{"compound": "zirconium(IV) telluride (ZrTe₂)", "space_group": "R3̄m", "system": "(0001)-plane biaxial strain: +1%", "method": "BEEF-vdW", "average volume per atom [A^3/atom]": 34.2}
{"compound": "Mn₄Al₃Si", "space_group": "P4/mmm", "system": "(001)-plane biaxial strain: +0.75%", "method": "MACE-MPA-0 (machine-learned potential)", "remark": "doubtful: it relaxed to a cell whose proportions differ from the given one's by over 8%", "average volume per atom [A^3/atom]": 12.7}
{"compound": "KNa₂VSe₄", "space_group": "I4̄2m", "method": "HSE06 hybrid DFT", "average volume per atom [A^3/atom]": 29.9}
{"compound": "TiHf₂V", "space_group": "F4̄3m", "method": "DFT (PBEsol)", "average volume per atom [A^3/atom]": 18.1}